{"compound": "monoclinic zirconium dioxide", "space_group": "P2₁/c, no. 14", "system": "N–Al defect pair (N_O–Al_Zr), charge +1, spin 1/2, on the O site with 3 Zr at a mean 2.09 Å, about C1 symmetry, nucleus: Zr with 6 O at 2.03 to 2.30 Å and 1 N at 2.24 Å, 2.24 Å from the atom with the most spin", "method": "DD-PBE0 on HSE06 geometries", "remark": "this charge is never the stable one", "e²qQ/h (⁹¹Zr) [MHz]": -50.5, "N↑ − N↓ in the atom's Voronoi cell [electrons]": -0.011}